Computed values

crystal & symmetry & system & method & remark & electron work function [eV] \\
\hline
LaAg2Zn & - & (11-20) film, about 11 Å thick (on the ordered crystal's own axes) & hybrid DFT (HSE06) & - & 3.5 \\
Ga$_{2}$MnMg$_{6}$ & - & (10$\bar{1}$0) slab, about 14 Å thick (on the ordered crystal's own axes), with In for the outermost Ga & hybrid DFT (HSE06) & doubtful & 3.9 \\
Ga$_{3}$Co$_{4}$V & I4/mmm & (100) surface plane, 4.0 Å film & DFT (r2SCAN) & doubtful & 4.6 \\
Bi$_{2}$AuMg$_{6}$ & P$\bar{6}$2m & (10$\bar{1}$0) surface plane, 6.6 Å film & SCAN+rVV10 & - & 4.1 \\